* α-cristobalite SiO2(101) surface with a single-silanol density of 4.9 nm⁻², reaction O-WCl4* + H2O + H2O → O-WCl3(OH)* + HCl + H2O (co-reactant's ligand exchange; following O-H* + WCl5 → O-WCl4* + HCl; the grafted W is bonded to one O and one OH of the surface), 1.63 nm² slab cell: HSE06-D3(BJ)//r2SCAN+rVV10 (remark: not checked against measurements) co-adsorption energy of the two molecules in the initial state, with negative values meaning binding -2.10 eV, net reaction energy including product desorption, from separated reactants to separated products 0.07 eV, reaction energy from separated reactants to separated products, best site found -0.07 eV, pre-desorption reaction energy, from separated reactants to adsorbed products -0.74 eV, overall ΔE for desorbing the two volatile by-products 0.81 eV
* β-Si3N4(0001) slab capped with 6.0 NH2/nm² and 6.0 NH/nm², etch step (*N)2GeF2 + HF(g) + H2O(g) → (*N)GeF3···*NH + H2O(g) (HF adding across the Ge-N back bond, with H2O as the proton's relay; once the site has reacted with 1 HF; Ge in place of the reacting Si atom; the site also has a dative bond to *NH2), periodic slab with a lateral area of 1.50 nm²: RPBE//r2SCAN+rVV10 (remark: not checked against measurements) energy change on co-adsorbing the two unreacted molecules (negative means bound) -0.74 eV
* GaN(0001), with OH on three in four of the top Ga atoms and H2O on the rest, etch step *Ga + *OH + HCl(g) + H2O(g) → *Ga-Cl + H2O(g) + H2O(g) (HCl turning OH into H2O, with H2O as the proton's relay), 1.05 nm² cell: rev-vdW-DF2//r2SCAN+rVV10 (remark: not checked against measurements; the polar slab has an unscreened field; the surface is metastable, as it has a lower form) total co-adsorption energy of the two molecules in the initial state, negative for binding -1.02 eV, reaction energy ΔE = E(separated products) − E(separated reactants) -0.53 eV, overall reaction energy at the most favorable site found, separated reactants to separated products -0.57 eV, energy of the adsorbed product state with respect to the separated reactants -0.86 eV, energy change on desorption of both gaseous products 0.33 eV
* hydrogen-terminated silicon (110) with one Si-H bond per top-layer atom, etch step (*Si)(*SiH)2SiH + H2O(g) + NH3(g) → (*Si)(*SiH)2Si(OH) + H2(g) + NH3(g) (H2O replacing H, with NH3 as the proton's relay), periodic slab with a lateral area of 1.25 nm²: r2SCAN+rVV10 (remark: not checked against measurements) energy change on co-adsorbing the two unreacted molecules (negative means bound) -0.60 eV, reaction energy ΔE_r (free reactants → free products) -0.62 eV, energy change on forming the adsorbed products from the separated reactants -0.70 eV, ΔE for desorbing both volatile reaction products 0.08 eV
* a-Si2N2O slab carrying 1.7 NH2, 3.4 OH and 3.4 NH per nm² of surface, etch step (*NH)2(*O)SiF + HF(g) + H2O(g) → (*NH)(*O)SiF2 + *NH2 + H2O(g) (HF breaking the Si-N back bond, with H2O as the proton's relay), on the Si atom starting with Si–F (1.59 Å), Si–O (1.64 Å) and Si–N (1.69, 1.71 Å) bonds, rupture of the 1.71 Å bond, 1.18 nm² per cell: r2SCAN+rVV10 (remark: not checked against measurements; a proton is already shared or passed in the adsorbed state; one patch of a glass that a learned potential made; one site of one small amorphous model; the surface is metastable, as it has a lower form) energy change on co-adsorbing the two unreacted molecules (negative means bound) -1.68 eV
* germanium (100) surface in the 2×1 reconstruction with one hydrogen atom at each end of every dimer, etch step (*Ge)2(*GeH)Ge(OH) + H2O(g) + NH3(g) → (*Ge)2Ge(OH)2 + *GeH2 + NH3(g) (H2O breaking the Ge-Ge dimer bond, with NH3 as the proton's relay), periodic slab with a lateral area of 1.28 nm²: HSE06-D3(BJ)//r2SCAN+rVV10 (remark: not checked against measurements) energy change on co-adsorbing the two unreacted molecules (negative means bound) -0.96 eV